{"formula": "ordered K1.5Na0.5SO4", "sg": "P-3m1", "case": "external pressure of 7.5 GPa", "xc": "GGA-PBE", "remark": "doubtful", "hole effective mass (harmonic mean over directions) [m_0]": 3.605}
{"formula": "SrPbSc4O8", "sg": "Amm2", "xc": "r²SCAN", "hole effective mass (harmonic mean over directions) [m_0]": 1.753}